Computed values

| Compound | Space group | Functional | Theoretical band gap [eV] |
|---|---|---|---|
| KNaHgS₂ | Cmme | HSE06 | 3.09 |